DFT results

crystal, system, functional, remark, result
bare Ru(0001) surface, "reaction Hf(NEtMe)4 → C12H31HfN4* + H* (by C-H scission; Hf(NEtMe)4 = tetrakis(ethylmethylamido)hafnium) at a full inhibitor layer of acetic acid (bound by AcOH → C2H3O2* + ½ H2; 7.6 per nm²), supercell area 1.57 nm², p_gas = 10 Pa", transition-state theory on optB88-vdW//r2SCAN+rVV10, "not checked against measurements; from a constrained structure, not a true saddle; the inhibitors move aside, over an unknown barrier; with estimated vibrations", Arrhenius activation energy of the reaction from the adsorbed state (250 °C) 3.83 eV; log10 of the rate constant of the reaction from the adsorbed state in s⁻¹ (250 °C) -27.2; log10 of the reaction probability per collision (250 °C) -39.9
amorphous HfO2 surface bearing 6.7 OH groups per nm², "reaction [C6H6N]* + HfI4 → I* + [C6H6N]HfI3 at a full inhibitor layer of aniline (bound by aniline + OH* → C6H6N* + H2O; 4.2 per nm²), less one molecule per cell,, supercell area 1.19 nm², p_gas = 10 Pa", transition-state theory on ωB97M-V//r2SCAN+rVV10, "not checked against measurements; from a constrained structure, not a true saddle; one patch of a glass that a learned potential made; the constraint may raise the top; with estimated vibrations", Arrhenius activation energy of the reaction from the adsorbed state (250 °C) 0.54 eV; log10 of the rate constant of the reaction from the adsorbed state in s⁻¹ (250 °C) 7.1; log10 of the reaction probability per collision (250 °C) -3.0
amorphous SiO2 surface bearing 4.1 OH groups per nm², "reaction [C2H2N3]* + MoCl5 → Cl* + [C2H2N3]MoCl4 at a full inhibitor layer of 1,2,4-triazole (bound by triazole + OH* → C2H2N3* + H2O; 3.4 per nm²), supercell area 1.45 nm², p_gas = 10 Pa", transition-state theory on rev-vdW-DF2//r2SCAN+rVV10, not checked against measurements; one patch of a glass that a learned potential made; the slab has a lower form; with estimated vibrations, Arrhenius activation energy of the reaction from the adsorbed state (400 °C) 1.28 eV; log10 of the rate constant of the reaction from the adsorbed state in s⁻¹ (400 °C) 3.6; log10 of the reverse rate constant in s⁻¹ (400 °C) 10.3; log10 of the reaction probability per collision (400 °C) -5.5
bare W(110) surface, "reaction Ta(NMe2)5 → Ta(NMe2)4* + NMe2* (Ta(NMe2)5 = pentakis(dimethylamido)tantalum) at a full inhibitor layer of acetic acid (bound by AcOH → C2H3O2* + ½ H2; 7.4 per nm²), supercell area 1.48 nm², p_gas = 10 Pa", transition-state theory on r2SCAN+rVV10, "not checked against measurements; a surface atom is drawn up, over an unknown barrier; from a constrained structure, not a true saddle; the inhibitors move aside, over an unknown barrier; with estimated vibrations", Arrhenius activation energy of the reaction from the adsorbed state (250 °C) 7.49 eV; log10 of the prefactor of the reaction from the adsorbed state in s⁻¹ (250 °C) 9.6; log10 of the rate constant of the reaction from the adsorbed state in s⁻¹ (250 °C) -62.6; log10 of the reaction probability per collision (250 °C) -77.1
(110)-oriented Mo with a (2×1) superstructure of O in threefold hollows (one O per two surface Mo atoms), "reaction aniline → NHPh* + H* (by N-H scission, on the surface's metal atoms), supercell area 1.12 nm², p_gas = 10 Pa", transition-state theory on optB88-vdW//r2SCAN+rVV10, r2SCAN+rVV10 missed its lab check on sticking probabilities, Arrhenius activation energy of the reaction from the adsorbed state (250 °C) 1.03 eV; log10 of the rate constant of the reaction from the adsorbed state in s⁻¹ (250 °C) 2.8; log10 of the reverse rate constant in s⁻¹ (250 °C) 0.2; log10 of the reaction probability per collision (250 °C) -3.3
bare TiN(100), "reaction MoCl5 → MoCl4* + Cl* at a full inhibitor layer of trimethoxy(phenyl)silane (bound by SiPh(OMe)3 → SiC8H11O2* + CH3O*; 1.1 per nm²), 1.78 nm² cell, gas at 10 Pa", transition-state theory on optB88-vdW//r2SCAN+rVV10, not checked against measurements; its electronic state is in doubt; with estimated vibrations, "Arrhenius activation energy of the reaction from the adsorbed state (400 °C) 0.95 eV; log10 of the rate constant of the reaction from the adsorbed state in s⁻¹ (400 °C) 6.1; log10 of the reverse rate constant in s⁻¹ (400 °C) 8.6; log10 of the forward rate per site in s⁻¹, ignoring the reverse reaction (400 °C) 4.1"
amorphous Al2O3 surface bearing 7.2 OH groups per nm², "reaction [C2H5O]* + Ru(tmm)(CO)3 → [C2H5O]Ru(tmm)(CO)2* + CO (Ru(tmm)(CO)3 = tricarbonyl(trimethylenemethane)ruthenium) at a full inhibitor layer of ethanol (bound by EtOH + OH* → C2H5O* + H2O; 5.4 per nm²), supercell area 1.11 nm², p_gas = 10 Pa", transition-state theory on ωB97M-V//r2SCAN+rVV10, not checked against measurements; one patch of a glass that a learned potential made; the slab has a lower form; with estimated vibrations, Arrhenius activation energy of the reaction from the adsorbed state (250 °C) 1.87 eV; log10 of the rate constant of the reaction from the adsorbed state in s⁻¹ (250 °C) -6.1; log10 of the reverse rate constant in s⁻¹ (250 °C) 10.4; log10 of the reaction probability per collision (250 °C) -18.4
bare Co(0001), "reaction MoO2Cl2 → MoO2Cl* + Cl* at a full inhibitor layer of 3-hexyne (bound by hexyne → C6H9* + ½ H2; 3.4 per nm²), less one molecule per cell,, 1.47 nm² cell, gas at 10 Pa", transition-state theory on rev-vdW-DF2//r2SCAN+rVV10, "not checked against measurements; from a constrained structure, not a true saddle; the reference layer relaxed to a lower form; with estimated vibrations", "Arrhenius activation energy of the reaction from the adsorbed state (400 °C) 0.01 eV; log10 of the rate constant of the reaction from the adsorbed state in s⁻¹ (400 °C) 13.1; log10 of the reverse rate constant in s⁻¹ (400 °C) 12.8; log10 of the forward rate per site in s⁻¹, ignoring the reverse reaction (400 °C) 4.2"
a-Si3N4 slab terminated by NH2 (4.3 nm⁻²) and NH (4.3 nm⁻²), "reaction [C5H7O2]* + MoCl5 → Cl* + [C5H7O2]MoCl4 at a full inhibitor layer of acetylacetone (enol) (bound by Hacac + NH2* → C5H7O2* + NH3; 3.4 per nm²), supercell area 1.16 nm², p_gas = 10 Pa", transition-state theory on optB88-vdW//r2SCAN+rVV10, "not checked against measurements; a higher saddle may lie on the way; from a constrained structure, not a true saddle; its edge-sharing tetrahedra may be unusually reactive; one patch of a glass that a learned potential made; the slab has a lower form; with estimated vibrations", Arrhenius activation energy of the reaction from the adsorbed state (400 °C) 4.03 eV; log10 of the rate constant of the reaction from the adsorbed state in s⁻¹ (400 °C) -17.0; log10 of the reverse rate constant in s⁻¹ (400 °C) -7.4; log10 of the reaction probability per collision (400 °C) -24.8
bare Cu(111) surface, "reaction CoCp2 → C10H9Co* + H* (by C-H scission; CoCp2 = bis(cyclopentadienyl)cobalt) at a full inhibitor layer of aniline (bound by aniline → C6H6N* + ½ H2; 5.4 per nm²), less one molecule per cell,, supercell area 1.48 nm², p_gas = 10 Pa", transition-state theory on r2SCAN+rVV10, not checked against measurements; a higher saddle may lie on the way; an unconfirmed saddle; with estimated vibrations, Arrhenius activation energy of the reaction from the adsorbed state (250 °C) 2.92 eV; log10 of the prefactor of the reaction from the adsorbed state in s⁻¹ (250 °C) 11.2; log10 of the rate constant of the reaction from the adsorbed state in s⁻¹ (250 °C) -16.9; log10 of the reverse rate constant in s⁻¹ (250 °C) 7.7; log10 of the reaction probability per collision (250 °C) -27.2
bare Pt(111) surface, "reaction HfCp2Me2 → C12H15Hf* + H* (by C-H scission; HfCp2Me2 = bis(cyclopentadienyl)dimethylhafnium), supercell area 1.07 nm², p_gas = 10 Pa", transition-state theory on optB88-vdW//r2SCAN+rVV10, "r2SCAN+rVV10 missed its lab check on sticking probabilities; a lower, reacted state exists; its electronic state is in doubt; with estimated vibrations", Arrhenius activation energy of the reaction from the adsorbed state (250 °C) 0.28 eV; log10 of the rate constant of the reaction from the adsorbed state in s⁻¹ (250 °C) 10.0; log10 of the reverse rate constant in s⁻¹ (250 °C) 4.9; log10 of the reaction probability per collision (250 °C) 0.0
hydroxylated m-ZrO2(-111) with 4.5 bridging OH/nm², "reaction O-H* + RuO4 → O-RuO3(OH)*, supercell area 1.33 nm², p_gas = 10 Pa", transition-state theory on HSE06-D3(BJ)//r2SCAN+rVV10, r2SCAN+rVV10 missed its lab check on sticking probabilities; includes a rearrangement of the surface, "Arrhenius activation energy of the reaction from the adsorbed state (250 °C) 1.00 eV; log10 of the rate constant of the reaction from the adsorbed state in s⁻¹ (250 °C) 3.6; log10 of the forward rate per site in s⁻¹, ignoring the reverse reaction (250 °C) 2.1"